First-principles data

PET-OMAD-S (machine-learned potential) run on YPb2TaO6 (Amm2), +3% uniaxial strain along [010] (remark: without LO-TO splitting) finished: top zone-centre optical mode = 775 1/cm
GGA-PBEsol run on ordered Ta0.5Nb0.5Co2 (No. 166), ↑↓↑↓ spin stacking of (11-20) planes finished: density = 11.49 g/cc, average nearest-neighbor distance = 2.485 Å
GGA-PBEsol run on Ba2MnFeO6 (P4/mmm) finished: net magnetic moment μ = 0.69 μ_B/atom
SevenNet-0 (machine-learned potential) run on Zr6PtZn (Pm-3) finished: heat of formation = -0.28 eV per atom